DFT results

harmonic transition-state theory on optB88-vdW//rev-vdW-DF2 run on Ru(0001): SiH2OC(CF3)(CHC(CF3)(O))* -> SiHOC(CF3)(CHC(CF3)(O))* + H* (remark: the same calculation in rev-vdW-DF2 missed its lab check on barriers) finished: log10 kb (s⁻¹ per site, unit coverages) at 300 °C = 12.2
harmonic transition-state theory on optB88-vdW//rev-vdW-DF2 run on the reaction AlH(CH3)2Cl* + Ir(CO)3* → Al(CH3)2Cl* + IrH(CO)3* on Al/Ir-terminated IrAl(110) (remark: the same calculation in rev-vdW-DF2 missed its lab check on barriers) finished: log10 kb (s⁻¹ per site, unit coverages) at 300 °C = 7.2
harmonic transition-state theory on optB88-vdW//rev-vdW-DF2 run on the reaction SiCl3I* → SiCl2I* + Cl* on Si-terminated HfSi(210) (axes b < c < a) (remark: the same calculation in rev-vdW-DF2 missed its lab check on barriers; it probably has a faster way to split; no saddle was found on the path) finished: log10 kb (s⁻¹ per site, unit coverages) at 300 °C = 3.1, log10 of the reactive sticking probability at 300 °C = 0.0
harmonic transition-state theory on rev-vdW-DF2 run on the reaction SiH3* → SiH2* + H* on W(110) (remark: this method missed its lab check on barriers) finished: log10 kb (s⁻¹ per site, unit coverages) at 300 °C = 8.9
harmonic transition-state theory on RPBE//rev-vdW-DF2 run on dissociation step Si2Cl6(a) → 2 SiCl3(a) on IrSi(011) with an outermost Si layer (cell edges b < a < c) (remark: only an estimate, as no saddle converged) finished: log10 kb (s⁻¹ per site, unit coverages) at 300 °C = -12.4, log10 of the reactive sticking probability at 300 °C = -18.3
harmonic transition-state theory on r2SCAN+rVV10//rev-vdW-DF2 run on reaction Al(C2H5)2(EtCp)* → Al(C2H5)(EtCp)* + C2H5* on Al/Ni-terminated NiAl(110) (remark: the same calculation in rev-vdW-DF2 missed its lab check on barriers; the path may not begin at the reactant's pose) finished: log10 kb (s⁻¹ per site, unit coverages) at 300 °C = 9.9, log10 of the reactive sticking probability at 300 °C = 0.0
harmonic transition-state theory on r2SCAN+rVV10//rev-vdW-DF2 run on *Si3H8 → *SiH3SiH2 + *SiH3 on the Si-terminated (110) facet of Mo5Si3 (remark: the same calculation in rev-vdW-DF2 missed its lab check on barriers; it probably has a faster way to split; only an estimate, as no saddle converged; a reactant or product has no intact minimum) finished: log10 kb (s⁻¹ per site, unit coverages) at 300 °C = -4.6
harmonic transition-state theory on RPBE//rev-vdW-DF2 run on SiBr3I* → SiBr2I* + Br* on the Si-terminated tetragonal MoSi2(112) surface finished: log10 kb (s⁻¹ per site, unit coverages) at 300 °C = 0.2, log10 of the reactive sticking probability at 300 °C = -5.9
harmonic transition-state theory on rev-vdW-DF2 run on the reaction Nb(CH3)3Cl2* → Nb(CH3)2Cl2* + CH3* on Si-terminated NbSi2(10-12) (remark: this method missed its lab check on barriers; the surface itself rearranges) finished: log10 kb (s⁻¹ per site, unit coverages) at 300 °C = -2.7
harmonic transition-state theory on rev-vdW-DF2 run on the reaction Al(CH3)3Cl* → Al(CH3)3* + Cl* on Al/Sc-terminated Al3Sc(111) (remark: this method missed its lab check on barriers; the path may rise further; only an estimate, as no saddle converged) finished: log10 kb (s⁻¹ per site, unit coverages) at 300 °C = 8.0
harmonic transition-state theory on RPBE//rev-vdW-DF2 run on MoO2* → MoO* + O* on Mo(321) precovered with 16.2 Si/nm², 1.11 nm² surface supercell (remark: the barrier may be far too high, as the path may not begin at the reactant's lowest pose; the saddle has no imaginary mode on a rigid slab) finished: log10 kb (s⁻¹ per site, unit coverages) at 300 °C = -0.9
harmonic transition-state theory on optB88-vdW//rev-vdW-DF2 run on reaction SiN(CH3)2* → N(CH3)2* + Si* on Si-terminated tetragonal WSi2(112) (remark: the same calculation in rev-vdW-DF2 missed its lab check on barriers; no saddle, as the path falls straight to the products) finished: log10 kb (s⁻¹ per site, unit coverages) at 300 °C = 8.1
harmonic transition-state theory on RPBE//rev-vdW-DF2 run on H2O(a) + O(a) → 2 OH(a) step on the TiN(100) slab with both N and Ti in the terminating layer finished: log10 kb (s⁻¹ per site, unit coverages) at 300 °C = 7.2
harmonic transition-state theory on rev-vdW-DF2 run on the reaction H2O* + O* → 2 OH* on Si-terminated TaSi2(10-12) (remark: this method missed its lab check on barriers) finished: log10 kb (s⁻¹ per site, unit coverages) at 300 °C = 9.7
harmonic transition-state theory on optB88-vdW//rev-vdW-DF2 run on the reaction SiH2Cl* → SiH2* + Cl* on Rh(211) (remark: the same calculation in rev-vdW-DF2 missed its lab check on barriers) finished: log10 kb (s⁻¹ per site, unit coverages) at 300 °C = 6.4
harmonic transition-state theory on optB88-vdW//rev-vdW-DF2 run on the reaction SiH3N(C(CH3)(NCH3))(CH3)* → SiH2N(C(CH3)(NCH3))(CH3)* + H* on Co(0001) (remark: the same calculation in rev-vdW-DF2 missed its lab check on barriers; it probably has a faster way to split; only an estimate, as no saddle converged; a reactant or product has no intact minimum) finished: log10 kb (s⁻¹ per site, unit coverages) at 300 °C = -5.9
harmonic transition-state theory on optB88-vdW//rev-vdW-DF2 run on reaction SiO* → O* + Si* on Ru/Si-terminated CsCl-type RuSi(110) (remark: the same calculation in rev-vdW-DF2 missed its lab check on barriers) finished: log10 kb (s⁻¹ per site, unit coverages) at 300 °C = 9.0, log10 of the reactive sticking probability at 300 °C = 0.0
harmonic transition-state theory on RPBE//rev-vdW-DF2 run on reaction Ir(CH2CHCHCH2)(Cp)* → Ir(Cp)* + CH2CHCHCH2* on Ir(111) (remark: only an estimate, as no saddle converged) finished: log10 kb (s⁻¹ per site, unit coverages) at 300 °C = -17.8, log10 of the reactive sticking probability at 300 °C = -17.2
harmonic transition-state theory on RPBE//rev-vdW-DF2 run on the reaction NH3* + F* → NH2* + HF* on Al/Co-terminated CoAl(110) finished: log10 kb (s⁻¹ per site, unit coverages) at 300 °C = 9.0
harmonic transition-state theory on r2SCAN+rVV10//rev-vdW-DF2 run on the reaction Al(C2H5)3* + TiI4* → Al(C2H5)3I* + TiI3* on Al-terminated Al3Ti(110) (remark: the same calculation in rev-vdW-DF2 missed its lab check on barriers; may include the slab's own magnetism; only an estimate, as no saddle converged; a reactant or product has no intact minimum) finished: log10 kb (s⁻¹ per site, unit coverages) at 300 °C = 7.5
harmonic transition-state theory on rev-vdW-DF2 run on the reaction Si2H6* → SiH3SiH2* + H* on Si-terminated ZrSi2(021) (axes c < a < b) (remark: this method missed its lab check on barriers) finished: log10 kb (s⁻¹ per site, unit coverages) at 300 °C = 0.8, log10 of the reactive sticking probability at 300 °C = -0.2
harmonic transition-state theory on optB88-vdW//rev-vdW-DF2 run on the reaction Al(acac)I* → AlI* + acac* on Al/Rh-terminated RhAl(110), acac: acetylacetonate (remark: the same calculation in rev-vdW-DF2 missed its lab check on barriers) finished: log10 kb (s⁻¹ per site, unit coverages) at 300 °C = 10.9
harmonic transition-state theory on optB88-vdW//rev-vdW-DF2 run on SiI(CH3)3* → SiI(CH3)2* + CH3* on Cu(111) (remark: the same calculation in rev-vdW-DF2 missed its lab check on barriers; an adsorbate has partly split; only an estimate, as no saddle converged) finished: log10 kb (s⁻¹ per site, unit coverages) at 300 °C = 5.2
harmonic transition-state theory on optB88-vdW//rev-vdW-DF2 run on loss of a C atom from CCCCC* to the Co/Si-terminated CoSi(100) surface, leaving CCCC* + C* (remark: the same calculation in rev-vdW-DF2 missed its lab check on barriers; the surface itself rearranges; the saddle has no imaginary mode on a rigid slab; the barrier may be too low, as DFT didn't follow the whole path) finished: log10 kb (s⁻¹ per site, unit coverages) at 300 °C = 4.2